DFT results

crystal, system, functional, remark, result
SiH(CH₃)₃* → Si(CH₃)₃* + H* on Mo(110) already carrying 4.5 × 10¹⁴ N(CH₃)₂/cm², 1.12 nm² cell, rev-vdW-DF2, "this method missed its lab check on clean surfaces' barriers; the layer rearranges into a higher form than its reference, and a lower one may exist", activation barrier from the adsorbed reactant 1.30 eV; energy of the transition state relative to the gas-phase reactant 0.96 eV
the reaction HCOOH* → HCO* + OH* on Ru(10-15) precovered with 1.8 (EtCp) per nm², 1.69 nm² cell, rev-vdW-DF2, this method missed its lab check on clean surfaces' barriers; an adsorbed state may be short-lived, activation barrier from the adsorbed reactant 0.53 eV
conversion of the ring species cyclo[CCCCHCHCH]* to cyclo[CCCCCHCH]* with release of H* onto Si/Ti-terminated Ti₅Si₃(0001), -, optB88-vdW//rev-vdW-DF2, the same calculation in rev-vdW-DF2 missed its lab check; the program warned about an electronic state, activation barrier from the adsorbed reactant 2.41 eV
reaction Cu(dmap)2* → Cu(CH3N(CH3)CH2CH(CH2)O)(dmap)* + H* on Al-terminated θ-CuAl2(001) precovered with 21.9 Cu per nm², "1.83 nm² cell, dmap: 1-dimethylamino-2-propoxide", r2SCAN+rVV10//rev-vdW-DF2, the same calculation in rev-vdW-DF2 missed its lab check on clean surfaces' barriers; the surface itself rearranges; a bond is so stretched that an adsorbate may be little more than its pieces; the layer has a lower arrangement that the search missed; the layer is metastable, activation barrier from the adsorbed reactant 1.73 eV
loss of the N(CH₃)₂ ligand from Al(N(CH₃)₂)Cl₂* to form AlCl₂* and N(CH₃)₂* on the Al-terminated (100) surface of NiAl, -, optB88-vdW//rev-vdW-DF2, the same calculation in rev-vdW-DF2 missed its lab check, activation barrier from the adsorbed reactant 0.86 eV; energy of the transition state relative to the gas-phase reactant -2.30 eV
N₂H₄* decomposition to 2 NH₂* on the acetylacetonate-covered Ir(111) surface (3.1 ligands/nm²), "1.61 nm² cell, acac: acetylacetonate", optB88-vdW//rev-vdW-DF2, "the same calculation in rev-vdW-DF2 missed its lab check on clean surfaces' barriers; the layer rearranges into a higher form than its reference, and a lower one may exist; the layer has a lower arrangement that the search missed; the search may have missed a lower arrangement of the layer", activation barrier from the adsorbed reactant 0.60 eV
the reaction CH* → C* + H* on Ni-terminated δ-Ni2Si(100) (axes b < a < c) precovered with 13.4 Si per nm², 1.05 nm² cell, rev-vdW-DF2, this method missed its lab check on clean surfaces' barriers, "activation barrier from the adsorbed reactant 1.90 eV; energy of the transition state less that on the clean surface, both relative to the gas -0.07 eV"
reaction Rh(cod)(Cp)* → Rh(cod)* + (Cp)* on Rh(211) precovered with 7.3 CO per nm², "1.78 nm² cell, cod: 1,5-cyclooctadiene", RPBE//rev-vdW-DF2, "an adsorbate's ring lies on the surface, and has nearly left its metal; the reactant is unbound in this method, so this means little", activation barrier from the adsorbed reactant 0.52 eV
surface reaction CHCHCHCCH_ads → CHCCH_ads + C₂H₂_ads at the Co/Si-terminated (110) surface of CoSi₂, -, rev-vdW-DF2, this method missed its lab check, activation barrier from the adsorbed reactant 1.71 eV
the reaction NiCp(NO)* → Ni(NO)* + (Cp)* on Si-terminated NiSi2(111) precovered with 5.2 CH3 per nm², 1.15 nm² cell, rev-vdW-DF2, this method missed its lab check on clean surfaces' barriers, "activation barrier from the adsorbed reactant 1.12 eV; energy of the transition state relative to the gas-phase reactant 0.11 eV; energy of the transition state less that on the clean surface, both relative to the gas 1.42 eV"
reaction Ni(acac)2* → Ni(acac)* + acac* on Ni/Si-terminated NiSi(111) precovered with 7.8 Ni per nm², "1.54 nm² cell, acac: acetylacetonate", optB88-vdW//rev-vdW-DF2, the same calculation in rev-vdW-DF2 missed its lab check on clean surfaces' barriers; the surface itself rearranges; DFT didn't follow the whole path, activation barrier from the adsorbed reactant 0.77 eV; energy of the transition state relative to the gas-phase reactant -2.21 eV
"F-transfer step from adsorbed SiF₂(CH₃)₂ to the Pt(111) surface, SiF₂(CH₃)₂* → SiF(CH₃)₂* + F*", -, RPBE//rev-vdW-DF2, "the reactant is unbound in this method, so this means little", activation barrier from the adsorbed reactant 1.62 eV
elementary step *HI → *H + *I on the Si-terminated (110) surface of Mo₅Si₃, -, RPBE//rev-vdW-DF2, "the reactant is unbound in this method, so this means little", activation barrier from the adsorbed reactant 0.11 eV
"SiHCl₃* dissociation to SiCl₃* + H* on the Ru/Si termination of CsCl-type RuSi(110), Si-precovered at 14.4 nm⁻²", 0.97 nm² cell, r2SCAN+rVV10//rev-vdW-DF2, the same calculation in rev-vdW-DF2 missed its lab check on clean surfaces' barriers, activation barrier from the adsorbed reactant 0.94 eV; energy of the transition state relative to the gas-phase reactant 0.52 eV
the reaction MoCl4* → MoCl3* + Cl* on Si-terminated Mo3Si(110) precovered with 3.7 N(CH3)2 per nm², 1.35 nm² cell, rev-vdW-DF2, "this method missed its lab check on clean surfaces' barriers; the layer rearranges into a higher form than its reference, and a lower one may exist; the search may have missed a lower arrangement of the layer", "activation barrier from the adsorbed reactant 0.54 eV; energy of the transition state relative to the gas-phase reactant -2.23 eV; energy of the transition state less that on the clean surface, both relative to the gas 0.93 eV"
"splitting of surface-bound SiBr₂N(CH₃)₂ into surface-bound N(CH₃)₂ and SiBr₂ on the Si-terminated (210) face of HfSi (b shortest, a longest)", -, r2SCAN+rVV10//rev-vdW-DF2, "the same calculation in rev-vdW-DF2 missed its lab check; a bond is so stretched that an adsorbate may be little more than its pieces; the barrier may be far too high, as the path may not begin at the reactant's lowest pose", activation barrier from the adsorbed reactant 1.17 eV
reaction SiH₃N(CH₃)₂* → SiH₂N(CH₃)₂* + H* on Si-terminated MnP-type RhSi(011) (axes b < a < c) precovered with 7.6 Cl per nm², 1.58 nm² cell, r2SCAN+rVV10//rev-vdW-DF2, "the same calculation in rev-vdW-DF2 missed its lab check on clean surfaces' barriers; the layer rearranges into a higher form than its reference, and a lower one may exist", "activation barrier from the adsorbed reactant 0.08 eV; energy of the transition state relative to the gas-phase reactant -1.06 eV; energy of the transition state less that on the clean surface, both relative to the gas 0.86 eV"
H transfer from adsorbed HN(CH₃)₂ to the Mo/Si-terminated tetragonal MoSi₂(110) surface to give N(CH₃)₂* and H*, -, rev-vdW-DF2, this method missed its lab check, activation barrier from the adsorbed reactant 1.33 eV; energy of the transition state relative to the gas-phase reactant -0.04 eV
surface step H₂* → 2 H* over mixed Al/Sc-terminated Al₃Sc(111) carrying 4.3 N(CH₃)₂ per nm², 1.16 nm² cell, RPBE//rev-vdW-DF2, -, activation barrier from the adsorbed reactant 0.60 eV; reverse activation barrier from the separately adsorbed products 0.84 eV; energy of the transition state relative to the gas-phase reactant 0.51 eV
splitting of surface-bound SiH₂Cl₂ into surface-bound SiHCl₂ and one hydrogen adatom on the Si termination of C54-TiSi₂(111) precovered with CH₃ at an areal density of 10.3 nm⁻², 1.36 nm² cell, rev-vdW-DF2, "this method missed its lab check on clean surfaces' barriers; the surface itself rearranges; the layer rearranges into a lower form than its reference; an adsorbed state may be short-lived; the layer has a lower arrangement that the search missed; counts from the reactant's rearranged layer; may include a further rebuilding of the surface; the barrier may be too low, as DFT didn't follow the whole path", activation barrier from the adsorbed reactant 1.75 eV
"WOF₄* dissociation to WF₄* + O* over Si-precovered, Si-terminated tetragonal WSi₂(112) (14.5 adatoms/nm²)", 1.24 nm² cell, RPBE//rev-vdW-DF2, "an adsorbed state may be short-lived; the search may have missed a lower arrangement of the layer; only an estimate, as no saddle converged", activation barrier from the adsorbed reactant 1.00 eV
step AlH(CH₃)₂Cl* → AlH(CH₃)Cl* + CH₃* on the (001) surface of η2-CuAl (b < c < a) with Al/Cu termination, -, r2SCAN+rVV10//rev-vdW-DF2, the same calculation in rev-vdW-DF2 missed its lab check, activation barrier from the adsorbed reactant 0.12 eV
dissociation AlO* → Al* + O* on Al/Ru-terminated RuAl(110), -, RPBE//rev-vdW-DF2, -, activation barrier from the adsorbed reactant 0.23 eV
Ni(CH₃N(CH₃)CH₂C(CH₃)O)* → Ni* + CH₃N(CH₃)CH₂C(CH₃)O* on the Al-terminated Ni₂Al₃(101̄1) surface, -, rev-vdW-DF2, this method missed its lab check; the saddle has no imaginary mode on a rigid slab; an earlier saddle may be higher, activation barrier from the adsorbed reactant 0.78 eV